First-principles data

diffusion of the interstitial Al along the Σ3 (112)[1-10] symmetric tilt grain boundary in rock-salt TiN | GGA-PBEsol (remark: not checked against measurements; a path might leave an antisite behind) | [11-1] migration barrier 5.60 eV | minimum migration barrier over directions, relative to the bulk value 0.47 eV | migration barrier in the easiest direction minus the bulk's, plus the segregation energy -7.02 eV
β-silicon nitride, P_i migration, path: the lowest for long-range travel along one line, charge -1 | GGA-PBEsol (remark: not checked against measurements) | migration energy ΔEm 0.59 eV | volume of migration, defined as +∂Em/∂p -1.8 Å^3 | rate of change of the diffusion barrier with equibiaxial tensile strain in the (001) plane 56 meV/% | (∂Em/∂ε)_min over orientations, uniaxial stress along [100], tension positive -54 meV/% | (∂Em/∂ε)_max over orientations, uniaxial stress along [100], tension positive 105 meV/%
germanium-I, Ga_i migration, path: the lowest for long-range travel, charge +1 | r²SCAN | migration energy ΔEm 1.12 eV
monoclinic hafnium oxide, Ti_i migration, path: the lowest for long-range travel along one line, charge +4 | GGA-PBEsol (remark: not checked against measurements) | migration energy ΔEm 2.38 eV
Mo (space group Im-3m), V migration by the vacancy mechanism, path: the lowest for long-range travel, on Mo's site, paired with a vacancy of Mo | RPBE | migration energy ΔEm 1.31 eV
diffusion of the Cu self-interstitial along the coincidence interface of Al-terminated θ-CuAl2(001) with two sheets of graphene, matched at 3:20 surface cells, rotated by 15°, graphene strained by 3.5% and -0.4% | RPBE+D4 (remark: the same calculation in r2SCAN missed its lab check; an idealized interface; its dispersion energy is unsure) | [010] migration barrier 0.45 eV | [-100] migration barrier 0.45 eV | minimum migration barrier over directions, relative to the bulk value -0.23 eV | migration barrier in the easiest direction minus the bulk's, plus the segregation energy -0.90 eV
Si vacancy on the Si-terminated C49-ZrSi2(130) surface, non-reconstructed surface, lowest-γ termination | r²SCAN (remark: this method missed its lab check on pure metals' adatoms; a lower path may exist; this ideal face wouldn't be stable in equilibrium) | migration barrier across [001] 2.13 eV
cubic indium oxide, As_i migration, path: the lowest for long-range travel, charge +3 | GGA-PBEsol (remark: not checked against measurements) | migration energy ΔEm 1.53 eV
diffusion of the Si self-interstitial along the (110) twin boundary in MnP-type NiSi | RPBE (remark: not checked against measurements; the defect's lowest form includes an antisite, and might come apart) | [001] migration barrier 1.19 eV
α-gallium nitride, vacancy-mediated F diffusion on the N sublattice, path: the lowest for long-range travel within one plane, charge +3 | HSE (remark: the pair may not be bound; not checked against measurements) | migration energy ΔEm 3.43 eV
molybdenum monocarbide (space group P-6m2), Ru_i migration | HSE06 on r²SCAN geometries (remark: not checked against measurements; a hybrid on so coarse a k-mesh is unreliable in a metal) | migration energy in the (001) plane 1.24 eV
ruthenium (space group P63/mmc), vacancy-mediated Si diffusion, occupying the Ru lattice site, associated with a missing Ru atom | PBEsol on r²SCAN geometries (remark: not checked against measurements) | migration energy in the (001) plane 1.85 eV | upper bound on the 3D migration barrier 1.87 eV | energy of the highest solute–vacancy exchange transition state above the lowest-energy solute–vacancy pair 0.67 eV | Eb(solute–vacancy), with Eb > 0 for attraction 0.33 eV
silicon-I, S_i migration, path: the lowest for long-range travel, charge 0 | HSE | migration energy ΔEm 1.53 eV
dinickel silicide (space group Pnma), paired Ni and Si vacancies | r²SCAN (remark: this method missed its lab check on diffusion in compounds; a lower path may exist) | a-axis diffusion barrier 1.06 eV | Qa (E_f + Em), stoichiometric crystal at 300 °C 2.83 eV | a-direction migration barrier Em (reference: lowest metastable intermediate on the path) 0.97 eV | migration barrier along b 1.05 eV | activation energy for diffusion along b (formation + migration), stoichiometric crystal at 300 °C 2.82 eV | Em (∥ b) from the lowest metastable minimum on the path 0.93 eV
the Al vacancy on Al-terminated CsCl-type RhAl(100), ideal cut, lowest-energy termination | RPBE (remark: the same calculation in r2SCAN missed its lab check on pure metals' adatoms; uses lower magnetic states in which it wasn't relaxed; this ideal face wouldn't be stable in equilibrium) | migration activation energy 0.60 eV
tungsten disilicide (space group I4/mmm), vacancy-mediated Ag diffusion, occupying the Si lattice site, associated with a missing Si atom | r²SCAN (remark: not checked against measurements; activation energies built on it missed their lab check) | migration energy in the (001) plane 0.67 eV | upper bound on the 3D migration barrier 1.72 eV | energy of the highest solute–vacancy exchange transition state above the lowest-energy solute–vacancy pair 0.37 eV
InGaZnO4 (space group P2/m), Ge migration by the interstitial mechanism, with its cations ordered, path: the lowest for long-range travel along one line, charge +2 | GGA-PBEsol (remark: not checked against measurements) | migration energy ΔEm 1.59 eV
Si vacancy on Si-terminated fluorite NiSi2(311), non-reconstructed surface, lowest-γ termination | GGA-PBEsol (remark: the same calculation in r2SCAN missed its lab check on pure metals' adatoms; a lower form of the defect may exist; this ideal face wouldn't be stable in equilibrium) | energy barrier to migration parallel to [0-11] 0.75 eV | migration barrier across [0-11] 1.21 eV
copper (space group Fm-3m), vacancy-mediated Cr diffusion on the Cu sublattice, path: the lowest for long-range travel | RPBE | migration energy ΔEm 0.62 eV
titanium (space group P63/mmc), Cu_i migration | PBEsol on r²SCAN geometries (remark: not checked against measurements; activation energies built on it missed their lab check) | 3D migration barrier 0.28 eV
hafnium (space group P63/mmc), vacancy-mediated Al diffusion, occupying the Hf lattice site, associated with a missing Hf atom | RPBE on r²SCAN geometries (remark: not checked against measurements) | migration energy in the (001) plane 1.00 eV | upper bound on the 3D migration barrier 1.11 eV | energy of the highest solute–vacancy exchange transition state above the lowest-energy solute–vacancy pair 0.96 eV | Eb(solute–vacancy), with Eb > 0 for attraction 0.00 eV
niobium diboride (space group P6/mmm), Co_i migration | PBEsol on r²SCAN geometries (remark: not checked against measurements) | migration energy in the (001) plane 2.11 eV | 3D migration barrier 2.45 eV | solution energy at the highest saddle point, relative to bulk Co 6.63 eV | true interstitial energy above the ground-state configuration on a host lattice site 2.23 eV | direct interstitial hopping barrier (no intermediate substitutional configuration) -0.11 eV
CoSi (space group P213), Co vacancy | GGA-PBEsol (remark: the same calculation in r2SCAN missed its lab check on diffusion in compounds) | migration energy ΔEm 3.36 eV | activation enthalpy of diffusion, ΔHf + ΔHm, at stoichiometry and 300 °C 4.71 eV
the Ti adatom on Si/Ti-terminated C49 TiSi2(130), ideal cut, lowest-energy termination | RPBE (remark: the same calculation in r2SCAN missed its lab check on pure metals' adatoms; its lowest form is Ti on Si's site plus Si adatom; a lower path may exist; uses lower magnetic states in which it wasn't relaxed; this ideal face wouldn't be stable in equilibrium) | energy barrier to migration parallel to [001] 1.18 eV | ΔEf + ΔEm for diffusive transport along [001], stoichiometric crystal at 300 °C 2.66 eV | relative saddle energy (path ∥ [001], unreconstructed defect taken as zero) 0.67 eV | migration barrier across [001] 1.96 eV | Ea of diffusion ⊥ [001], formation energy included, stoichiometric crystal at 300 °C 3.44 eV | ETS − E(lowest metastable state) on the migration path across [001] 1.46 eV
the Al vacancy on Al-terminated θ-CuAl2(211), ideal cut, lowest-energy termination | RPBE (remark: the same calculation in r2SCAN missed its lab check on pure metals' adatoms; this ideal face wouldn't be stable in equilibrium) | energy barrier to migration parallel to [-111] 0.42 eV | ΔEf + ΔEm for diffusive transport along [-111], stoichiometric crystal at 300 °C 0.77 eV | migration barrier across [-111] 0.52 eV | Ea of diffusion ⊥ [-111], formation energy included, stoichiometric crystal at 300 °C 0.87 eV
dizirconium silicide (space group I4/mcm), Zr_Si–V_Si defect complex | RPBE (remark: the same calculation in r2SCAN missed its lab check on diffusion in compounds; a lower path may exist) | basal-plane migration energy 4.94 eV | activation energy for diffusion in the basal plane (formation + migration), stoichiometric crystal at 300 °C 9.94 eV
zinc-blende GeSi, Co_i migration, an ordered alloy, path: the lowest for long-range travel, charge +1 | GGA-PBEsol (remark: not checked against measurements) | migration energy ΔEm 0.49 eV
TaSi2 (space group P6222), Cu migration by the interstitial mechanism | optB86b-vdW on r²SCAN geometries (remark: not checked against measurements) | migration barrier Em (∥ [100]) 1.54 eV | 3D migration barrier 1.81 eV | solution energy at the highest saddle point, relative to bulk Cu 4.05 eV
zirconium nitride (space group Fm-3m), vacancy-mediated Zn diffusion, occupying the N lattice site, associated with a missing N atom | optB86b-vdW on r²SCAN geometries (remark: not checked against measurements; activation energies built on it missed their lab check) | 3D migration barrier 3.09 eV | energy of the highest solute–vacancy exchange transition state above the lowest-energy solute–vacancy pair 3.02 eV
tantalum trialuminide (space group I4/mmm), Ta self-interstitial, TiAl3 prototype, Pearson symbol tI8 | RPBE (remark: the same calculation in r2SCAN missed its lab check on diffusion in compounds; its lowest form is Ta on Al's site plus Al interstitial) | basal-plane migration energy 2.09 eV | activation energy for diffusion in the basal plane (formation + migration), stoichiometric crystal at 300 °C 7.07 eV | in-plane (basal) migration barrier Em (reference: lowest metastable intermediate on the path) 1.59 eV | saddle-point energy relative to the unreconstructed defect, in the basal plane 0.65 eV | migration energy along the c axis 2.13 eV | c-axis diffusion activation energy Q, E_f + Em, stoichiometric composition at 300 °C 7.11 eV
diffusion of the interstitial O along the coincidence interface of Al3Sc(111) with Ti-terminated TiN(111), matched at 1:4 surface cells, rotated by 0°, TiN strained by -3.4% and -3.4% | r²SCAN (remark: this method missed its lab check; an idealized interface) | [10-1] migration barrier 0.82 eV | [-12-1] migration barrier 0.82 eV | minimum migration barrier over directions, relative to the bulk value 0.24 eV | migration barrier in the easiest direction minus the bulk's, plus the segregation energy -0.28 eV
lutetium monosilicide (space group Cmcm), Lu self-interstitial | RPBE (remark: the same calculation in r2SCAN missed its lab check on diffusion in compounds; its lowest form is Lu on Si's site plus Si interstitial) | a-axis diffusion barrier 1.22 eV | Qa (E_f + Em), stoichiometric crystal at 300 °C 7.37 eV | a-direction migration barrier Em (reference: lowest metastable intermediate on the path) 0.66 eV | migration barrier along b 1.86 eV | activation energy for diffusion along b (formation + migration), stoichiometric crystal at 300 °C 8.01 eV | Em (∥ b) from the lowest metastable minimum on the path 1.30 eV